{"compound": "homogeneous gas-phase protolytic reaction between MoOCl4 and CH3OH producing MoO(CH3O)Cl3 and HCl", "method": "ωB97X-D3(BJ)", "ΔS of reaction at 1 bar and 298 K [J/(mol K)]": -14.1, "zero-point energy correction to the reaction enthalpy [kJ mol⁻¹]": -8.9}
{"compound": "vapor-phase ligand metathesis of MoO2F2 with AlCl3 giving MoO2ClF and AlCl2F", "method": "ωB97X-D3(BJ)", "ΔS of reaction at 1 bar and 298 K [J/(mol K)]": 14.8, "zero-point energy correction to the reaction enthalpy [kJ mol⁻¹]": 0.1}
{"compound": "gas-phase reaction Hf(CH3)2Cp2 + SiH(OSiH3)3 → HfH(CH3)Cp2 + Si(CH3)(OSiH3)3", "system": "second reactant: a molecular model of a hydride; surface modeled: silica", "method": "ωB97X-D3(BJ)", "ΔS of reaction at 1 bar and 298 K [J/(mol K)]": 6.6, "zero-point energy correction to the reaction enthalpy [kJ mol⁻¹]": -1.7}
{"compound": "the gas-phase reaction HfCpCl3 + Si(NH2)3 → HfCpCl2 + SiCl(NH2)3", "system": "second reactant: a molecular model of a K centre, which is a threefold Si with an unpaired electron; surface modeled: silicon nitride", "method": "ωB97X-D3(BJ)", "ΔS of reaction at 1 bar and 298 K [J/(mol K)]": -7.7, "zero-point energy correction to the reaction enthalpy [kJ mol⁻¹]": 3.8}
{"compound": "vapor-phase ligand metathesis of MoOF4 with AlH(CH3)2 giving MoH(O)F3 and Al(CH3)2F", "method": "ωB97X-D3(BJ)", "ΔS of reaction at 1 bar and 298 K [J/(mol K)]": 18.5, "zero-point energy correction to the reaction enthalpy [kJ mol⁻¹]": 4.1}
{"compound": "gas-phase reaction Ru(C2H5)Cp(CO) + SiF(OH)(OSiH3)2 → RuH(OSiF(OSiH3)2)(C2H5)Cp(CO)", "system": "second reactant: a molecular model of a silanol beside a fluoride; surface modeled: silica", "method": "ωB97X-D3(BJ)", "remark": "a species has a lower, rearranged form", "ΔS of reaction at 1 bar and 298 K [J/(mol K)]": -208.5, "zero-point energy correction to the reaction enthalpy [kJ mol⁻¹]": 5.6}
{"compound": "gas-phase reaction CH3CH2OH + Si(CH3)(OSiH3)3 → CH4 + Si(OSiH3)3(OCH2CH3)", "system": "second reactant: a molecular model of a methyl; surface modeled: a low-k organosilicate", "method": "ωB97X-D3(BJ)", "ΔS of reaction at 1 bar and 298 K [J/(mol K)]": -25.2, "zero-point energy correction to the reaction enthalpy [kJ mol⁻¹]": -2.0}
{"compound": "gas-phase ligand exchange Rh(CH2CHCHCH2)Cp + AlH3 → RhH(CH2CHCHCH2) + AlH2Cp", "method": "ωB97X-D3(BJ)", "ΔS of reaction at 1 bar and 298 K [J/(mol K)]": 50.3, "zero-point energy correction to the reaction enthalpy [kJ mol⁻¹]": 2.2}
{"compound": "gas-phase oxidative addition Ru(chd)(CO)2 + SiH4 → RuH(SiH3)(chd)(CO)2", "system": "chd: 1,3-cyclohexadiene", "method": "ωB97X-D3(BJ)", "remark": "the bond is only partly broken in the product", "ΔS of reaction at 1 bar and 298 K [J/(mol K)]": -153.7, "zero-point energy correction to the reaction enthalpy [kJ mol⁻¹]": 8.9}
{"compound": "vapor-phase ligand metathesis of MoO2Cl2 with AlH(CH3)2 giving MoH(O)2Cl and Al(CH3)2Cl", "method": "ωB97X-D3(BJ)", "ΔS of reaction at 1 bar and 298 K [J/(mol K)]": 8.6, "zero-point energy correction to the reaction enthalpy [kJ mol⁻¹]": 2.8}
{"compound": "gas-phase ligand exchange Ru(C2H5)Cp(CO)2 + Si2H6 → RuHCp(CO)2 + CH3CH2SiH2SiH3", "method": "ωB97X-D3(BJ)", "ΔS of reaction at 1 bar and 298 K [J/(mol K)]": 25.5, "zero-point energy correction to the reaction enthalpy [kJ mol⁻¹]": 1.2}
{"compound": "homogeneous gas-phase protolytic reaction between SiCl4 and HCOOH producing SiCl3OCHO and HCl", "method": "ωB97X-D3(BJ)", "ΔS of reaction at 1 bar and 298 K [J/(mol K)]": -4.7, "zero-point energy correction to the reaction enthalpy [kJ mol⁻¹]": -11.1}
{"compound": "oxidative addition reaction Ru(CH2CHCH2)2 + H2 → RuH2(CH2CHCH2)2 in the gas phase", "method": "ωB97X-D3(BJ)", "ΔS of reaction at 1 bar and 298 K [J/(mol K)]": -130.8, "zero-point energy correction to the reaction enthalpy [kJ mol⁻¹]": 22.4}
{"compound": "gas-phase reaction CH3CH2SH + SiF(OSiH3)3 → HF + Si(OSiH3)3(SCH2CH3)", "system": "second reactant: a molecular model of a fluoride; surface modeled: silica", "method": "ωB97X-D3(BJ)", "ΔS of reaction at 1 bar and 298 K [J/(mol K)]": -38.8, "zero-point energy correction to the reaction enthalpy [kJ mol⁻¹]": -0.4}
{"compound": "formation of Mo(CH3O)(OH)Br2 from MoO2Br2 and CH4 via gas-phase addition", "method": "ωB97X-D3(BJ)", "ΔS of reaction at 1 bar and 298 K [J/(mol K)]": -102.7, "zero-point energy correction to the reaction enthalpy [kJ mol⁻¹]": 10.0}
{"compound": "Ga(C2H4)(C2H5)2 + H2O abstraction channel of the gas-phase Ga(C2H5)3 + OH reaction", "method": "ωB97X-D3(BJ)", "ΔS of reaction at 1 bar and 298 K [J/(mol K)]": 3.0, "zero-point energy correction to the reaction enthalpy [kJ mol⁻¹]": 1.9}
{"compound": "gas-phase reaction MoCl5 + cyclo[NHSiH2NHSiH2] → Mo(cyclo[NSiH2NHSiH2])Cl4 + HCl", "system": "second reactant: a molecular model of a silazane ring of two Si; surface modeled: silicon nitride", "method": "ωB97X-D3(BJ)", "remark": "a structure keeps a stray imaginary mode", "ΔS of reaction at 1 bar and 298 K [J/(mol K)]": -28.5, "zero-point energy correction to the reaction enthalpy [kJ mol⁻¹]": -10.0}
{"compound": "formation of Pt(CH2)(CH3)(CO)2 and H2 from Pt(CH3)2(CO)2 and a free H atom via gas-phase abstraction", "method": "ωB97X-D3(BJ)", "ΔS of reaction at 1 bar and 298 K [J/(mol K)]": 15.2, "zero-point energy correction to the reaction enthalpy [kJ mol⁻¹]": -7.9}
{"compound": "TaI4 + SiCl3I abstraction channel of the gas-phase TaI5 + SiCl3 reaction", "method": "ωB97X-D3(BJ)", "ΔS of reaction at 1 bar and 298 K [J/(mol K)]": 10.3, "zero-point energy correction to the reaction enthalpy [kJ mol⁻¹]": 2.0}
{"compound": "the gas-phase reaction Ru(C2H5)Cp(CO)2 + SiH(NH2)3 → RuH(C2H5)(CO)2 + Si(NH2)3(cyclo[CHCHCHCHCH])", "system": "second reactant: a molecular model of a hydride on nitride; surface modeled: silicon nitride", "method": "ωB97X-D3(BJ) (ωB97X-V for some structures)", "ΔS of reaction at 1 bar and 298 K [J/(mol K)]": 28.1, "zero-point energy correction to the reaction enthalpy [kJ mol⁻¹]": -9.8}
{"compound": "gas-phase reaction MoO2Br2 + B(OH)(OSiH3)2 → MoO(OB(OSiH3)2)(OH)Br2", "system": "second reactant: a molecular model of boron's hydroxyl; surface modeled: silica", "method": "ωB97X-D3(BJ)", "ΔS of reaction at 1 bar and 298 K [J/(mol K)]": -189.7, "zero-point energy correction to the reaction enthalpy [kJ mol⁻¹]": 2.1}
{"compound": "formation of WO(OH)2Cl2 from WO2Cl2 and H2O via gas-phase addition", "method": "ωB97X-D3(BJ)", "ΔS of reaction at 1 bar and 298 K [J/(mol K)]": -145.6, "zero-point energy correction to the reaction enthalpy [kJ mol⁻¹]": 7.0}
{"compound": "the gas-phase oxidative addition Rh(CH2CHCH2)(CO)2 + HCl → RhH(CH2CHCH2)Cl(CO)2", "method": "ωB97X-D3(BJ)", "remark": "the path may end in a higher isomer of the product", "ΔS of reaction at 1 bar and 298 K [J/(mol K)]": -153.2, "zero-point energy correction to the reaction enthalpy [kJ mol⁻¹]": 12.2}
{"compound": "bimolecular gas-phase insertion step SiCl2 + HfI4 → Hf(SiCl2I)I3", "method": "ωB97X-D3(BJ)", "remark": "the bond is only partly broken in the product", "ΔS of reaction at 1 bar and 298 K [J/(mol K)]": -158.5, "zero-point energy correction to the reaction enthalpy [kJ mol⁻¹]": 4.5}